Computed values

Within DFT-HSE06, ScRhZnCd3 (#160) (remark: doubtful: the cell and its end members may not have kept one structure) is found to have an energy of mixing from ScRhZn4 and ScRhCd4 in the F-43m structure of 28.54 meV/atom.